Calculated properties

anatase titanium(IV) oxide, nearest-neighbor Mg_Ti–N_O pair, charge 0, C1 symmetry, atom: the defect's N, with 1 O and 2 Ti as neighbours by r2SCAN meta-GGA => highest single-atom vibrational wavenumber with all other atoms frozen 745 cm⁻¹, single-atom vibrational frequency along the axis of intermediate stiffness with all other atoms frozen 664 cm⁻¹, single-atom vibrational frequency in the softest direction with all other atoms frozen 233 cm⁻¹
alpha-Al2O3 (R-3c), C on Al's site next to Cl on O's site, charge +1, C1 symmetry, atom: the defect's C, with 3 O as neighbours by r2SCAN meta-GGA => highest single-atom vibrational wavenumber with all other atoms frozen 1002 cm⁻¹, single-atom vibrational frequency along the axis of intermediate stiffness with all other atoms frozen 863 cm⁻¹, single-atom vibrational frequency in the softest direction with all other atoms frozen 736 cm⁻¹
ordered Hf₀.₅Zr₀.₅O₂ (No. 7), nearest-neighbor N_O–Ta_Hf pair, polar orthorhombic phase, Hf and Zr in alternate (001) planes, charge -2, at a 4-fold site of O, C1 symmetry, atom: the defect's N, with 1 Ta, 2 Zr, 1 Hf and 4 O as neighbours by r2SCAN meta-GGA => highest single-atom vibrational wavenumber with all other atoms frozen 693 cm⁻¹, single-atom vibrational frequency along the axis of intermediate stiffness with all other atoms frozen 565 cm⁻¹, single-atom vibrational frequency in the softest direction with all other atoms frozen 531 cm⁻¹
hafnium(IV) oxide (No. 29), nearest-neighbor Oᵢ–Oᵢ pair, charge +2, at a 3-fold site of O, C1 symmetry, atom: the O with the 3rd shortest nearest-neighbour distance of the defect's 3, with 1 O and 3 Hf as neighbours by r2SCAN meta-GGA => highest single-atom vibrational wavenumber with all other atoms frozen 701 cm⁻¹, single-atom vibrational frequency along the axis of intermediate stiffness with all other atoms frozen 582 cm⁻¹, single-atom vibrational frequency in the softest direction with all other atoms frozen 352 cm⁻¹
gallium monoarsenide, nearest-neighbor Be_Ga–Sn_Ga pair, charge 0, Cs symmetry, atom: the defect's Be, with 4 As as neighbours by r2SCAN meta-GGA => highest single-atom vibrational wavenumber with all other atoms frozen 465 cm⁻¹, single-atom vibrational frequency along the axis of intermediate stiffness with all other atoms frozen 461 cm⁻¹, single-atom vibrational frequency in the softest direction with all other atoms frozen 444 cm⁻¹
cadmium(II) telluride, F_Te center, charge -1, C2v symmetry, atom: the defect's F, with 2 Cd as neighbours by r2SCAN meta-GGA => highest single-atom vibrational wavenumber with all other atoms frozen 334 cm⁻¹, single-atom vibrational frequency along the axis of intermediate stiffness with all other atoms frozen 132 cm⁻¹, single-atom vibrational frequency in the softest direction with all other atoms frozen 83 cm⁻¹
BN (F-43m), Mg on B's site next to interstitial H, charge 0, nearly C3v symmetry, atom: the defect's H, with 1 N as neighbours by r2SCAN meta-GGA => highest single-atom vibrational wavenumber with all other atoms frozen 3511 cm⁻¹, single-atom vibrational frequency along the axis of intermediate stiffness with all other atoms frozen 1073 cm⁻¹, single-atom vibrational frequency in the softest direction with all other atoms frozen 1064 cm⁻¹
4H-SiC (P63mc), S on C's site next to Sc on Si's site, 4H polytype, charge +1, C3v symmetry, atom: the defect's S, with 3 Si and 1 Sc as neighbours by HSE06 at r²SCAN's lattice => highest single-atom vibrational wavenumber with all other atoms frozen 407 cm⁻¹
bixbyite In2O3 (Ia-3), N on O's site next to Ti on In's site, charge +2, C1 symmetry, atom: the defect's N, with 1 O, 1 Ti and 2 In as neighbours by r2SCAN meta-GGA => highest single-atom vibrational wavenumber with all other atoms frozen 646 cm⁻¹, single-atom vibrational frequency along the axis of intermediate stiffness with all other atoms frozen 525 cm⁻¹, single-atom vibrational frequency in the softest direction with all other atoms frozen 364 cm⁻¹
aluminium nitride, nearest-neighbor Si_Al–Ti_Al pair, charge 0, C1 symmetry, atom: the defect's Si, with 4 N as neighbours by r2SCAN meta-GGA => highest single-atom vibrational wavenumber with all other atoms frozen 594 cm⁻¹, single-atom vibrational frequency along the axis of intermediate stiffness with all other atoms frozen 541 cm⁻¹, single-atom vibrational frequency in the softest direction with all other atoms frozen 526 cm⁻¹
HfSiO4 (I41/amd), Si on Hf's site next to a vacancy of O, charge -2, C1 symmetry, atom: the defect's Si, with 3 O as neighbours by r2SCAN meta-GGA => highest single-atom vibrational wavenumber with all other atoms frozen 334 cm⁻¹, single-atom vibrational frequency along the axis of intermediate stiffness with all other atoms frozen 304 cm⁻¹, single-atom vibrational frequency in the softest direction with all other atoms frozen 284 cm⁻¹
carbon (No. 227), O_C center, charge -2, Cs but nearly C2v symmetry, atom: the defect's O, with 2 C as neighbours by RPBE at r²SCAN's lattice => highest single-atom vibrational wavenumber with all other atoms frozen 908 cm⁻¹
gallium(III) antimonide, Si_Sb center, charge -1, Td symmetry, atom: the defect's Si, with 4 Ga as neighbours by r2SCAN meta-GGA => highest single-atom vibrational wavenumber with all other atoms frozen 322 cm⁻¹, single-atom vibrational frequency along the axis of intermediate stiffness with all other atoms frozen 321 cm⁻¹, single-atom vibrational frequency in the softest direction with all other atoms frozen 321 cm⁻¹
zinc monoselenide, nearest-neighbor N_Se–v_Se pair, charge +1, Cs symmetry, atom: the defect's N, with 4 Zn as neighbours by r2SCAN meta-GGA (remark: the structure may be metastable in r2SCAN) => highest single-atom vibrational wavenumber with all other atoms frozen 581 cm⁻¹, single-atom vibrational frequency along the axis of intermediate stiffness with all other atoms frozen 533 cm⁻¹, single-atom vibrational frequency in the softest direction with all other atoms frozen 482 cm⁻¹
α-beryllium monoxide, nearest-neighbor Li_Be–Hᵢ pair, charge 0, Cs symmetry, atom: the defect's Li, with 1 H, 4 O and 3 Be as neighbours by r2SCAN meta-GGA => highest single-atom vibrational wavenumber with all other atoms frozen 775 cm⁻¹, single-atom vibrational frequency along the axis of intermediate stiffness with all other atoms frozen 725 cm⁻¹, single-atom vibrational frequency in the softest direction with all other atoms frozen 603 cm⁻¹
zinc-blende Si₀.₅Ge₀.₅, S_Si center, an ordered alloy, charge +1, Td symmetry, atom: the defect's S, with 4 Ge as neighbours by RPBE at r²SCAN's lattice (remark: the cell may be too small) => highest local vibrational mode (LVM) frequency with only this atom allowed to move (64-site supercell, single-k-point sampling) 214 cm⁻¹
ZrSiO4 (I41/amd), Al on Si's site next to N on O's site, charge +3, C1 symmetry, atom: the defect's N, with 1 O as neighbours by r2SCAN meta-GGA => highest single-atom vibrational wavenumber with all other atoms frozen 1338 cm⁻¹, single-atom vibrational frequency along the axis of intermediate stiffness with all other atoms frozen 260 cm⁻¹, single-atom vibrational frequency in the softest direction with all other atoms frozen 205 cm⁻¹
elemental silicon, nearest-neighbor Zn_Si–Liᵢ pair, charge 0, nearly C3v symmetry, atom: the defect's Li, with 1 Zn and 9 Si as neighbours by r2SCAN meta-GGA (remark: a nearby empty level may soften the modes too much) => highest single-atom vibrational wavenumber with all other atoms frozen 422 cm⁻¹, single-atom vibrational frequency along the axis of intermediate stiffness with all other atoms frozen 385 cm⁻¹, single-atom vibrational frequency in the softest direction with all other atoms frozen 381 cm⁻¹, highest local vibrational mode (LVM) frequency with only this atom allowed to move (64-site supercell, single-k-point sampling) 420 cm⁻¹
monoclinic zirconium(IV) oxide, nearest-neighbor C_O–Y_Zr pair, charge +2, at a 3-fold site of O, C1 symmetry, atom: the defect's C, with 2 O, 2 Zr and 1 Y as neighbours by r2SCAN meta-GGA => highest single-atom vibrational wavenumber with all other atoms frozen 880 cm⁻¹, single-atom vibrational frequency along the axis of intermediate stiffness with all other atoms frozen 768 cm⁻¹, single-atom vibrational frequency in the softest direction with all other atoms frozen 452 cm⁻¹
alpha-quartz silicon(IV) oxide, nearest-neighbor Al_Si–Fᵢ pair, charge -1, C1 symmetry, atom: the defect's Al, with 4 O as neighbours by r2SCAN meta-GGA => highest single-atom vibrational wavenumber with all other atoms frozen 616 cm⁻¹, single-atom vibrational frequency along the axis of intermediate stiffness with all other atoms frozen 576 cm⁻¹, single-atom vibrational frequency in the softest direction with all other atoms frozen 447 cm⁻¹
2H-WSe2 (P63/mmc), O on Se's site next to a vacancy of Se, 2H polytype, at the measured lattice, charge 0, C3v symmetry, atom: the defect's O, with 3 W as neighbours by r2SCAN meta-GGA => highest single-atom vibrational wavenumber with all other atoms frozen 552 cm⁻¹, single-atom vibrational frequency along the axis of intermediate stiffness with all other atoms frozen 483 cm⁻¹, single-atom vibrational frequency in the softest direction with all other atoms frozen 482 cm⁻¹